First-principles data

Formula	Space group	Functional	σ_abs/V for a small spherical nanoparticle in water at λ = 400–700 nm [μm²/μm³]	σ_abs/V for a small spherical nanoparticle in water at λ = 700–1350 nm [μm²/μm³]
CaCo2As2 (calcium cobalt arsenide)	I4/mmm	r2SCAN meta-GGA	21	7.4
Y-Ni-Sn compound YNi2Sn	Pmma	r2SCAN meta-GGA	20	5.3
Cu2Au4Ge (copper gold germanide)	Cmmm	r2SCAN meta-GGA	21	3.5
Sr2MgZn4Si3 (strontium magnesium zinc silicide)	P-4m2	r2SCAN meta-GGA	11	6.0
La-Zn-Al compound La3Zn2Al	P-3m1	r2SCAN meta-GGA	17	4.3
V-W-Ru compound V2WRu5	Pbam	r2SCAN meta-GGA	5.8	2.0
Sc-Mg-Hf compound Sc2MgHf2	P-3m1	r2SCAN meta-GGA	16	5.6
Er-Tl compound ErTl	Pm-3m	r2SCAN meta-GGA	15	4.3
Sc3MgRu4	R-3m	r2SCAN meta-GGA	21	3.3
Mg-Co-Al compound MgCo3Al2	P4/mmm	r2SCAN meta-GGA	23	6.2
Mo-Cr compound Mo5Cr3	Cmmm	r2SCAN meta-GGA	8.1	3.2
ZrNbTe4 (zirconium niobium telluride)	C2/m	r2SCAN+rVV10	16	8.4
Hf2Pd2Zn3	C2/m	r2SCAN meta-GGA	19	5.0
Ba-Mg-Au compound BaMg9Au3	C2/m	r2SCAN meta-GGA	17	3.3
MnPtSi (manganese platinum silicide)	P-6m2	r2SCAN meta-GGA	14	7.7
Sr-Au-Zn compound Sr2Au2Zn3	C2/m	r2SCAN meta-GGA	23	5.3